Simulation summary

When Pt3Cd2Si in R-3m is calculated with r²SCAN, the unit-cell parameter a is 5.531 Å, the unit-cell parameter c is 11.35 Å, the D_calc is 13.88 g/cm³, the ⟨d_NN⟩ is 2.580 Å and the mean interatomic distance between cadmium and its 16 nearest neighbouring atoms is 3.108 Å.
When the ZnCaGe (11-20) surface in P63/mmc (8.5 Å thick layer) is calculated with BEEF-vdW, the electron affinity is 3.62 eV.
When Ni4ZnO8 in R-3m is calculated with GGA-PBEsol (remark: not the ground state), the maximum site-projected spin moment is 1.334 Bohr magnetons.
We ran HSE on the Mn3Zr3Ge2Si (10-10) surface in P-62m (22.7 Å thick layer) (remark: doubtful) and found that its work function is 3.51 eV.
We ran r²SCAN on K substituting for Sr in SrSnO3 in Imma (1 in 6) and found that its substitutional energy is 4.99 eV.
We ran vdW-DF3-opt2 on the (100) surface of α-V2O5 in Pmmn (3.5 Å film) and found that its electron affinity is 5.41 eV. When V2O5 (Pmmn) is measured, the electron affinity is 6.46 eV.
When the ZnLiRbO2 (110) surface in C2/m (12.7 Å thick layer) is calculated with GAM, the ionisation energy is 3.28 eV.
We ran r²SCAN+rVV10 on a 2D sheet of GaTaOCl4 in C2 (2-layer-thick film) and found that its electron effective mass m* is 0.77 m₀.
When a neutral Al vacancy in Al2Ti4HfC3 in R-3m (40-atom supercell, elemental reference states) is calculated with SG4 (remark: doubtful: it includes the strain energy of another functional's geometry), the E_f is 3.00 eV.
We ran r²SCAN on the (110) surface of CaMgYZn in P4mm (10.1 Å film) and found that its ⟨d_NN⟩ is 3.054 Å, its distance between the top and bottom atomic planes of the slab is 8.079 Å and its minimum interatomic distance is 2.911 Å.
We ran WC on the MnMoV2 (110) surface in F-43m (6.2 Å thick layer) and found that its density of states within about 0.2 eV of the Fermi energy is 1.243 states/eV per atom.
We ran r²SCAN+rVV10 on the Co2WTi3 (110) surface in P4/mmm (8.6 Å thick layer) and found that its specific surface energy is 2.64 J/m^2.